Simulation summary

We ran r²SCAN on the K₂IrNH₃Cl₅ (100) surface in Pnma (terminated by H over NH₂ (out of NH₂Cl), Cl (out of NH₂Cl) and IrCl₂) and found that its surface energy is 0.15 J m-2.

When SnLaCa(103) surface in I4/mmm, no. 139 (terminated by half a plane of Ca, with La beneath) is calculated with r²SCAN, the Ca surface-atom displacement along the outward normal, referenced to the slab center is 0.20 Å.

We ran r2SCAN+rVV10 with HSE06 band edges on Se$_{\mathrm{Ge}}$ in Sr$_{2}$GeSe$_{4}$ in Ama2, no. 40 (in the growth limit that most favours this defect) and found that its defect formation energy at the valence band maximum (q = +2) is 0.13 eV, its defect formation energy at the valence band maximum (q = +1) is 0.96 eV, its defect formation energy at the valence band maximum (q = 0) is 1.87 eV, its defect formation energy at the valence band maximum (q = -1) is 3.69 eV and its defect formation energy at the valence band maximum (q = -2) is 5.55 eV.

We ran HSE06 on V$_{\mathrm{N}}$ in Sr$_{3}$CoC$_{3}$N$_{3}$ in P6$_{3}$/m, no. 176 and found that its E(+/0) - E$_{VBM}$ is 0.68 eV, its E$_{CBM}$ - E(+/0) is 1.01 eV, its E(0/-) - E$_{VBM}$ is 1.41 eV, its E$_{CBM}$ - E(0/-) is 0.28 eV, its E(-/2-) - E$_{VBM}$ is 1.53 eV and its E$_{CBM}$ - E(-/2-) is 0.15 eV.

We ran r2SCAN+rVV10 on the (112) surface of PaCl4 in I41/amd (ending in Cl over Cl and Pa) and found that its calculated E$_{g}$(surface) is 0.86 eV.

We ran r²SCAN on Al$_{2}$Cr$_{3}$VC$_{2}$(10$\bar{1}$0) surface in P3m1, no. 156 (terminated by Al (out of VCrAl), with 2 Cr (out of Cr$_{2}$Al) and 2 C beneath and, on the other side, terminated by Al (out of Cr$_{2}$Al), with VCr (out of VCrAl) and 2 C beneath) and found that its γ$_{avg}$ is 2.00 J m-2 and its mean direction-averaged surface stress (tensile positive) is 1.3 N/m.

We ran r2SCAN with HSE06 band edges on Ge vacancy in stannite Cu2HgGeS4 in I-42m (in the growth that favours it most) (remark: further charges may be stable) and found that its defect formation energy at the valence band maximum (q = +2) is 2.36 eV, its defect formation energy at the valence band maximum (q = +1) is 2.76 eV, its defect formation energy at the valence band maximum (q = 0) is 3.00 eV, its defect formation energy at the valence band maximum (q = -1) is 3.77 eV, its defect formation energy at the valence band maximum (q = -2) is 4.30 eV and its defect formation energy at the valence band maximum (q = -3) is 5.64 eV.

We ran r2SCAN with HSE06 band edges on N on O's site in magnesite (MgCO3) in R-3c (remark: further charges may be stable) and found that its free-to-bound emission linewidth at 300 K (electron capture in charge state 0) is 0.94 eV.

When PdSr(010) surface in Cmcm, no. 63 (Sr-terminated, with Pd beneath) is calculated with r²SCAN, the surface energy is 0.45 J m-2.

We ran r²SCAN on neutral V$_{\mathrm{Cl}}$ in Zr$_{6}$Li$_{6}$HCl$_{18}$ in P1, no. 1 (lattice site 1a (0.03 0.75 0.88), μ_Cl at the Cl-rich limit) and found that its defect formation energy (no ionic relaxation) is 4.28 eV and its change in total magnetic moment is -1 Bohr magnetons.

When BaZn$_{3}$B$_{2}$O$_{6}$F$_{2}$(01$\bar{1}$2) surface in P$\bar{3}$, no. 147 (ZnO$_{2}$F-terminated, with O beneath) is calculated with r²SCAN, the occupied surface-state level above the bulk VBM is 1.00 eV and the mean tensile surface stress (τ$_{11}$ + τ$_{22}$)/2 is 0.2 N/m.

When a random substitutional alloy of Ti$_{3}$Al$_{0.75}$In$_{0.25}$C in Pm$\bar{3}$m, no. 221 is calculated with r²SCAN, the mixing enthalpy is -1.7 meV atom⁻¹, the symmetric Margules parameter W is -0.046 eV per shared site, the crystal density is 4.64 g/cm³ and the relative excess volume V^E/V$_{Vegard}$ is 0.0 %.

We ran r2SCAN with HSE06 band edges on Na$_{\mathrm{i}}$ in hafnon (hafnium silicate) and found that its no. of unpaired electrons for defect charge +1 is 0.00 and its no. of unpaired electrons for defect charge 0 is 1.

When the (10-11) surface of MgMoN2 in P63/mmc (ending in Mg over Mo and, on the other side, ending in Mo over N) is calculated with r²SCAN, the γ$_{avg}$ is 2.97 J m-2 and the mean direction-averaged surface stress (tensile positive) is 2.4 N/m.

When AuAg$_{2}$SiS$_{4}$(001) surface in I$\bar{4}$2m, no. 121 (terminated by half a plane of Ag, with 2 S beneath) is calculated with r²SCAN, the Ag surface-atom displacement along the outward normal, referenced to the slab center is -1.12 Å.

We ran r2SCAN+rVV10 on WSe2 in R3m and found that its monolayer thickness between outermost atomic centers is 3.33 Å, its monolayer strain on release from the crystal is 0.0 %, its bulk interlayer spacing is 6.58 Å and its shortest distance between atoms in adjacent layers is 3.77 Å.